| compound | symmetry | system | theory | remark | result |
|---|---|---|---|---|---|
| BaLaAu$_{4}$ | - | (11-20) surface slab, ~7 Å thick, indexed on the ordered crystal's axes, outermost Au replaced by Pt | AM05 | doubtful | near-Fermi-level density of states (DOS, window half-width ≈ 0.2 eV) 0.488 states/eV per atom |
| Pd$_{7}$BiAs$_{2}$ | No. 69 | neutral vacancy on the Pd sublattice (10-fold site), 30-atom supercell, elemental reference states | PBEsol | - | defect formation enthalpy ΔH$_{f}$ 0.79 eV |
| V$_{7}$Co | No. 139 | (100) slab, 10.3 Å thick film | r2SCAN | - | surface energy per unit area 2.81 J m⁻² |
| Y$_{2}$RuCo | No. 225 | - | SevenNet-l3i5 (machine-learned potential) | - | mean atomic volume 19.5 Å3/atom |
| H2Cd2O3 | - | sheet | r2SCAN+D4 | - | ionization potential (IP) 4.00 eV |
| RhPt$_{5}$In$_{2}$ | No. 55 | Ir on the Rh site, substitution level 1/4 | r2SCAN+rVV10 | - | near-Fermi-level density of states (DOS, window half-width ≈ 0.4 eV) 0.731 states/eV per atom |
| TaV$_{4}$Si | No. 65 | - | PET-OMat-S (machine-learned potential) | - | G$_{Hill}$ 41.24 GPa; isotropic Young's modulus in the Voigt–Reuss–Hill (VRH) scheme 115.1 GPa; largest normal-mode wavenumber at the simulation cell's Brillouin-zone center 361.6 cm⁻¹; V$_{5}$Si–Ta$_{5}$Si mixing energy (Cmmm endmembers as reference) 68.2 meV atom⁻¹; Poisson's ratio (Hill) 0.395; polycrystalline longitudinal sound velocity 5.430 km s⁻¹ |
| Sn4TeS7 | P3m1 | sheet, 2 layers | LDA | - | calculated band gap 0.55 eV |
| Mg4Co | C2/c | (001) surface, 11.7 Å film | LDA+SOC | - | magnetic moment per atom 0.11 μB/atom |
| YCu$_{2}$As$_{2}$ | No. 164 | neutral vacancy on the As sublattice, 30-atom supercell, elemental reference states | r2SCAN | - | defect formation enthalpy ΔH$_{f}$ 2.28 eV |
| La4Pt3Ag | Pmm2 | - | r2SCAN+rVV10 | - | near-Fermi-level density of states (DOS, window half-width ≈ 0.4 eV) 0.769 states/eV per atom |
| NbW3Se4Te4 | Pm | neutral Nb-on-Te antisite (site 2 of 4), 24-atom cell, from the pure elements | OFR2 | doubtful: it includes the strain energy of another functional's geometry | defect formation enthalpy ΔH$_{f}$ 2.67 eV |